First-principles data

We ran HISS + transition-state theory with a kT/h prefactor on oxygen vacancy near the a-Al2O3/a-InGaZn4O7 interface (5.1 Å into the amorphous Al2O3 from interface 2, total charge +2, reaction: H in the O vacancy + H on a nearby anion → the vacancy + H2) (remark: one path at one site in one model; may include a change elsewhere in the stack; not checked against measurements) and found that its log10(k_forward [s⁻¹]), ZPE included, at 125 °C is -2.5, its log10(k_forward [s⁻¹]), ZPE included, at 400 °C is 4.0, its base-10 logarithm of the reverse rate constant (s⁻¹) including zero-point energy at 125 °C is -3.0 and its base-10 logarithm of the reverse rate constant (s⁻¹) including zero-point energy at 400 °C is 3.7. We ran HISS + transition-state theory with a kT/h prefactor on an As dangling bond (backed by one Al, one Ga and one In) near the interface of Al2O3 on As-terminated In0.5Ga0.5As(001) (1.1 Å into the In0.5Ga0.5As from interface 1, the upper As-terminated (001) face of In0.5Ga0.5As against Al2O3, total charge 0, reaction: among the atoms of As• + H2O, a step that breaks O-H and forms As-H) (remark: one path at one site in one model; a more direct path may be much lower; may include a change elsewhere in the stack; not checked against measurements) and found that its log10(k_forward [s⁻¹]), ZPE included, at 125 °C is 8.9 and its log10(k_forward [s⁻¹]), ZPE included, at 400 °C is 10.7.